Calculated properties

compound  symmetry  system  theory  remark  result
pristine Mo(110)  -  band of the in-plane vibration of H bonded to three Mo (mixed with the up-and-down vibration of H bonded to three Mo; 2 modes per cell) at the reacting site after the step Me* → CH2* + H* (earlier: Me is adsorbed alone), cell covering 1.1 square nanometres  rev-vdW-DF2  such values missed their lab check in r2SCAN+rVV10; the product may have lower forms  harmonic wavenumber (intensity-weighted mean) 792 cm-1
hydroxylated α-Al2O3(0001), with 15.3 bridging OH per nm²  -  band of the Al-O stretch of OH bonded to two Al and Hf (one mode per cell) at the reacting site after the step O-H* + HfI4 → O-HfI3* + HI, 1.4 nm² cell  DFT-PBEsol  such values missed their lab check in r2SCAN+rVV10; the product may have lower forms; less sure, as it couples to atoms that were held  harmonic wavenumber 613 cm-1
bare Ru(0001)  -  band of the antisymmetric Mo-F stretch of F bonded to Mo and Ru (the higher in wavenumber of 2 such; one mode per cell) at the reacting site after the step MoF6 → MoF5* + F*, 1.0 nm² cell  r2SCAN+rVV10  such values missed their lab check in r2SCAN+rVV10; the product may have lower forms  harmonic wavenumber 458 cm-1
Ge(100)-(2×1):H with one H bonded to each Ge of every dimer  -  gain peak (mostly the umbrella of CH3 bonded to N) in the infrared difference spectrum (after less before, reacting groups only, field normal to the surface, 20 cm-1 line width) of the step Ge-H* + SiMe3(NMe2) → Ge-NMe2* + SiHMe3, cell covering 1.3 square nanometres  r2SCAN+rVV10  the product may have lower forms  harmonic wavenumber 1447 cm-1
amorphous InGaZnO4 with 6.9 OH per nm²  -  gain peak (mostly the symmetric C-H stretch of CH3 bonded to Al) in the infrared difference spectrum (after less before, reacting groups only, field normal to the surface, 20 cm-1 line width) of the step O-H* + AlMe3 → O-AlMe2* + CH4, 1.2 nm² cell  r2SCAN+rVV10  such values missed their lab check in r2SCAN+rVV10; one small patch, and a learned potential made the glass; the product may have lower forms  harmonic wavenumber 2985 cm-1
bixbyite In2O3  No. 206  C_O-F_O pair, charge +1, C1 symmetry, local vibrational mode: the highest of 3, mainly a stretch of In-C  RPBE at r2SCAN's lattice  its lab check passed, but had no case like this  harmonic wavenumber 718 cm-1
(0001) surface of β-Si3N4 bearing 6.0 NH2 and 6.0 NH per square nanometer  -  band of the twist of CH2 bonded to C and N (the higher in wavenumber of 2 such; one mode per cell) at the reacting site before the step N-Hf(NH2)(NEtMe)2* + NH3 → N-Hf(NH2)2(NEtMe)* + HNEtMe (earlier: Hf(NEtMe)4 binds at N-H and loses NEtMe as HNEtMe, then NH3 replaces the grafted group's NEtMe with NH2, releasing HNEtMe), cell covering 1.5 square nanometres  r2SCAN+rVV10  such values missed their lab check in r2SCAN+rVV10  harmonic wavenumber 1331 cm-1
bixbyite Sc2O3  -  Al_Sc-N_O pair, charge +4, C1 symmetry, local vibrational mode: the 2nd highest of 6 found about its light atoms, an asymmetric O-N-O stretch  HSE06 at r2SCAN's lattice  its lab check passed, but had no case like this  harmonic wavenumber 1176 cm-1
cubic Y2O3  Ia-3  N on O's site next to Si on Y's site, charge +4, C1 symmetry, local vibrational mode: the 2nd highest of 6  DFT-r2SCAN  its lab check passed, but had no case like this  harmonic wavenumber 952 cm-1; harmonic wavenumber (³⁰Si in place of ²⁸Si at the defect's Si) 937 cm-1
HfO2 (amorphous, surface OH: 6.7 nm⁻²)  -  band of the O-H stretch of hydrogen-bonded OH bonded to two Hf (one mode per cell) at the reacting site before the step O-HfCl3* + H2O → O-HfCl2(OH)* + HCl (earlier: HfCl4 binds at O-H and loses Cl as HCl), cell covering 1.2 square nanometres  r2SCAN+rVV10  such values missed their lab check in r2SCAN+rVV10; one small patch, and a learned potential made the glass  harmonic wavenumber 2540 cm-1; harmonic wavenumber with D in place of H 1857 cm-1
Q³ α-cristobalite SiO2(101) surface (4.9 SiOH nm⁻²)  -  band of the Ru-C stretch of CH bonded to two C and Ru (one mode per cell) at the reacting site before the step O-Ru(C5H5)* + HCOOH → O-Ru(O2CH)* + CpH (earlier: RuCp2 binds at O-H and loses Cp as CpH), cell covering 1.6 square nanometres  rev-vdW-DF2  such values missed their lab check in r2SCAN+rVV10; less sure, as it couples to atoms that were held  harmonic wavenumber 447 cm-1
2H-WSe2  P63/mmc  N on Se's site next to Ta on W's site, 2H polytype, at the measured lattice, charge 0, Cs symmetry, local vibrational mode: the 2nd highest of 4  DFT-r2SCAN  -  harmonic wavenumber 596 cm-1; harmonic wavenumber (¹⁵N in place of ¹⁴N at the defect's N) 577 cm-1
h-BN  P63/mmc  B on N's site next to interstitial H, at the measured lattice, charge 0, Cs symmetry, local vibrational mode: the only one, mainly a stretch of B-H  DFT-HSE06  -  harmonic wavenumber 2348 cm-1
hydroxylated monoclinic ZrO2(001), with 7.5 bridging OH per nm²  -  band of the O-H stretch of hydrogen-bonded OH bonded to two Zr (the higher in wavenumber of 2 such; 2 modes per cell) at the reacting site after the step O-H* + SiMe3(NMe2) → O-SiMe3* + HNMe2, 1.1 nm² cell  r2SCAN+rVV10  such values missed their lab check in r2SCAN+rVV10; the product may have lower forms  harmonic wavenumber (intensity-weighted mean) 3434 cm-1; harmonic wavenumber with D in place of H 2500 cm-1
Si(110) slab with H atoms on the remaining surface sites  -  loss peak (mostly the Si-H stretch of SiH bonded to Ge and two Si) in the infrared difference spectrum (after less before, reacting groups only, field normal to the surface, 20 cm-1 line width) of the step B2H6(g) → BH3* + BH3(g) (at two bonded surface atoms (bare Ge and bare Ge)), cell covering 1.3 square nanometres  r2SCAN+rVV10  the product may have lower forms  harmonic wavenumber 2128 cm-1
4H-SiC  -  Al_Si-C_i pair, 4H polytype, charge +3, Cs symmetry, local vibrational mode: the 2nd highest of 7 found about its light atoms, mostly of atoms other than the defect's C and Al  DFT-r2SCAN  further local modes may be missing  harmonic wavenumber 1093 cm-1